r²SCAN+rVV10 with HSE06 band edges predicts that P63/mmc InSe(0001) on Pnma SrGd2O4(001) (remark: 4f levels left out) has a hole barrier from InSe into SrGd2O4 of 0.730 eV and an electron barrier from SrGd2O4 into InSe of -3.24 eV. r²SCAN+rVV10 with HSE06 band edges gives R-3m RbHoS2(10-14) on P-4m2 AlInP2(100) [zincblende (110)] (remark: 4f levels left out) a hole barrier from RbHoS2 into AlInP2 of -0.774 eV and an electron barrier from AlInP2 into RbHoS2 of 0.194 eV.